Computed values

1. Hg₂PaCl₅ (mercury protactinium chloride) (space group I4/mmm, tetragonal): r2SCAN+rVV10 spin polarization of the current -45 %
2. intermetallic Ti₂Zn₂Al₇ (space group C2/m, monoclinic): r2SCAN meta-GGA Re εr at 633 nm wavelength 0.52, imaginary dielectric function ε2(633 nm) 26